Computed values

TiSi2-type TiGe2 by DFT-PBEsol -> formation energy from the elements -0.52 eV atom⁻¹
ferrite (Fe), double counting: fixed, bands: r2scan, kelvin: 600 by r²SCAN+DMFT at 600 K with a fixed double counting, paramagnetic -> band gap of the paramagnetic state from DMFT 0.0 eV; vs lab value: Fe (Im-3m): band gap 0 eV (a metal, no gap)
hexagonal Sn11GaMn12Zr2 (P-6m2) by DFT-r2SCAN -> atomic volume 18.6 Å^3/atom
K2NiF4-type CoK2F4 (I4/mmm) by DFT-HSE06 -> largest atom-resolved magnetic moment 2.64 μB, saturation magnetic polarisation Js 0.00 T, lowest energy among non-FM spin configurations, referenced to FM -31 meV per magnetic atom